DFT results

## the gas-phase dissociative electron attachment e⁻ + tBuBr → CH3CBr(CH2)CH3 + H⁻, parent molecule: tert-butyl bromide
CCSD(T)//ωB97X-D3(BJ) results
remark: not checked against measurements
reaction threshold energy from thermochemistry at 0 K: 3.52 eV

## gas-phase DEA pathway from SnCl3(OH) to the fragment anion OH⁻ and its neutral counterpart SnCl3
B2GP-PLYP-D3(BJ)//ωB97X-D3(BJ) results
remark: not checked against measurements
reaction threshold energy from thermochemistry at 0 K: 1.83 eV